Task: estimate the r²SCAN result for GaMnV in I4mm, tetragonal (remark: without LO-TO splitting).
Answer: ω_max(Γ) 357 cm^-1

Task: estimate the GFN1-xTB (tight binding) result for graphite (carbon) in P63/mmc, hexagonal ([1-100] axis strained uniaxially by +1%).
Answer: strain energy per atom 2.820 meV atom⁻¹ and uniaxial stress (tension positive) 10.53 GPa

Task: estimate the PBEsol result for ErAgTe2 in R-3m, rhombohedral.
Answer: total magnetic moment per atom 0.68 μ_B/atom

Task: estimate the PBEsol result for Pt2B in Pnnm.
Answer: mean atomic volume 12.9 Å^3/atom

Task: estimate the PBEsol result for Mg4Nb2PdAu5 in I4/mmm.
Answer: bulk elastic modulus 122 GPa

Q: What does r2SCAN+D3(BJ) give for AlSBr in P3m1, trigonal?
A: The formation energy from the elements is -1.35 eV/atom.

Q: What does HISS give for MoAs in P63/mmc (remark: without LO-TO splitting)?
A: The ω_max(Γ) is 340 cm^-1.

Q: What does PET-MAD-S 1.6+D3(BJ) (machine-learned potential) give for GaInAg2O4 in Pnnm, orthorhombic (remark: without LO-TO splitting)?
A: The ω_max(Γ) is 668 cm^-1.